First-principles data

1. Cd1 Li2 O2 in P3̄m1: phonons at Γ and the response to a field (r2SCAN) low-frequency dielectric constant used as input to AMSET 11.8, effective POP energy 65 meV
2. BaSrDy4O8 in Pmc21: PBE0 ΔHf -3.45 eV/atom
3. Ru2SeS3 in P21: r2SCAN+rVV10 mass density 6.75 g/cm3, decomposition energy (negative if stable) 25 meV/atom, cohesive energy of the solid 4.89 eV/atom
4. N3 Zr4 in C2/m: r2SCAN with the coupling to phonons γ (r2SCAN, with SOC correction if any) 8.91 mJ/(mol K²)
5. Ga1 P1 S1 Zn1 in R3m: r²SCAN calculated Kane energy parameter of the lowest vertical band-to-band transition 2.81 eV
6. Al1 B4 Cr3(103) surface in Pmmm: r²SCAN surface energy 2.07 J m⁻²
7. LaSeF in P63/mmc: HSE06, with r2SCAN's spin-orbit correction calculated absorber energy bandgap (Eg) in the photodiode 2.48 eV
8. K6Co2O7 in P21/c: r2SCAN+U maximum on-site magnetic moment 2.91 μ_B, magnetic polarization J 0.00 T, energy gain of the FM state over the most stable alternative spin configuration -157 meV per magnetic atom
9. Cd1 O2 Pr2 in I4/mmm: r²SCAN mass density 6.43 g/cm3, decomposition energy (negative if stable) 53 meV/atom, total DOS at the Fermi energy 0.31 per eV per atom
10. Ca1 Lu2 O4 in Pnma: an optimally tuned hybrid (PBE-based) optimally tuned αSR 28.2 %, WF spread Ω for the orbital used to tune the hybrid 1.16 Å²
11. Ge1 N4 Sn1 Zn2 in Pmn2₁, temperature: 300, mass of: Ge, mass: 28.1: Boltzmann equation in the hybrid HSE06, with Ge's mass set to 28.1 direction-averaged lattice thermal conductivity κ_lat at 300 K from the HSE06 phonon BTE with one element's atomic mass altered 45.40 W/(m K), largest principal value of the HSE06 BTE lattice thermal conductivity tensor at 300 K after mass substitution on one element 47.87 W/(m K), smallest principal value of the HSE06 BTE lattice thermal conductivity tensor at 300 K with the mass of one element artificially altered 40.80 W/(m K), κph along the most conductive direction divided by κph along the least conductive at 300 K (Peierls–Boltzmann equation, HSE06, one element's mass artificially changed) 1.17, average κL without isotope scattering at 300 K (HSE06 BTE, one element's mass modified) 49.22 W/(m K), mean relative phonon linewidth at 300 K (BTE, HSE06, one element's mass changed) 0.64 %
12. Cu1 Nb2 Si2(110) surface in Immm: r²SCAN electron work function 4.45 eV
13. Bi1 Ga1 O6 Te1(0001) surface in P3̄1c: r²SCAN surface energy 0.77 J m⁻²
14. CaZnTeSe in P3m1: r2SCAN+rVV10 mass density 4.61 g/cm3, cohesive energy of the solid 3.57 eV/atom
15. Ba3 Sn2 in P4₃2₁2: r²SCAN r2SCAN-BTE phonon thermal conductivity at 300 K, maximised over all directions 0.72 W/(m K)
16. B6 Ta4 Ti1 in Cmmm: r²SCAN mass density 12.02 g/cm3, decomposition energy (negative if stable) 12 meV/atom, cohesive energy of the solid 7.63 eV/atom, total DOS at the Fermi energy 0.18 per eV per atom
17. Pd2 Sr3(112̄0) surface in R3̄: r2SCAN+rVV10 surface energy 0.68 J m⁻²
18. Ga1 Hf1 Ni1 in P6̄2m: r²SCAN ΔHf -0.68 eV/atom
19. F1 Ge1 Nd1 in Cmcm: r²SCAN elastic shear modulus 54 GPa, Young's modulus 136 GPa
20. Cl1 O4 Pb1 Re1 in Pmn2₁: r2SCAN+rVV10 mass density 7.04 g/cm3, decomposition energy (negative if stable) -13 meV/atom, cohesive energy of the solid 5.11 eV/atom
21. orthorhombic ruthenium diboride: Meep, on r2SCAN image contrast of the mask's dense lines 95.9 %, mask's best-focus shift between two pitches 5.3 nm
22. Cd1 Ni2 O6 Te1 in R3: HSE06 phonon mean free path at 50% cumulative lattice thermal conductivity at 300 K (BTE, HSE06) 51.1 nm, four-phonon scattering rate normalized to the total rate for heat-carrying phonons at 300 K (BTE at the HSE06 level) 5.3 %
23. Ba2PdZn in Amm2: r2SCAN+rVV10 mass density 5.65 g/cm3, cohesive energy of the solid 3.04 eV/atom, total DOS at the Fermi energy 0.66 per eV per atom
24. As12 O20 Os1 in I23: G0W0 from r2SCAN onset of fast impact ionization (II) by conduction electrons in one-shot GW 4.39 eV, calculated Eg (G0W0, as used in the ionization rates) 1.86 eV, onset of fast hole impact ionization (II) in one-shot GW 5.7 eV, G0W0 quasiparticle lifetime of electrons 15 eV above the conduction band minimum 0.71 fs
25. Gd6 O12 W1 in R3̄: r²SCAN (remark: without LO-TO splitting) top zone-centre optical mode 784 cm-1
26. Cd1 Mg1 P4 Sn2 in I4̄: the Bethe-Salpeter equation for an X-ray absorption spectrum (on r2SCAN's bands) Bethe–Salpeter P 1s photoabsorption cross section at the lowest-energy peak 0.25 Mb
27. alpha-Ga₄GeO₈: r²SCAN r2SCAN-BTE phonon thermal conductivity at 300 K, maximised over all directions 22.52 W/(m K)
28. As3 Ga3 Ti10 in P6̄2m: r²SCAN volume per atom 16.0 Å^3/atom
29. Cd2 S3 Se1 Zn2 in C2: phonons at Γ and the response to a field (r2SCAN+rVV10) low-frequency dielectric constant used as input to AMSET 9.1, effective POP energy 35 meV
30. Ca5 Ge1 Si2 in I4/mcm: r²SCAN ΔHf -0.63 eV/atom
31. Al9 Ba1 Fe2 in P6/mmm: r²SCAN ΔHf -0.27 eV/atom
32. Au2 Cd3 In1(011̄3) surface in P3m1: r²SCAN surface energy 0.50 J m⁻²